Simulation summary

## zinc-blende SiGe, Cr interstitial, an ordered alloy, charge +1, spin 5/2, about Td symmetry, nucleus: Cr with 4 Si at 2.51 Å and 6 Ge at 2.81 to 2.82 Å, part of the defect and with the most spin
r²SCAN on HSE06 geometries results
remark: not checked against measurements
eQV_zz/h at the ⁵³Cr nucleus: 0.00 MHz

## w-AlN, Cr-on-Al substitution, charge -2, spin 5/2, about C3v symmetry, nucleus: Cr with 4 N at 2.13 to 2.15 Å, part of the defect and with the most spin
HSE06 results
remark: not checked against measurements
eQV_zz/h at the ⁵³Cr nucleus: 2.67 MHz
EFG asymmetry parameter η: 0.00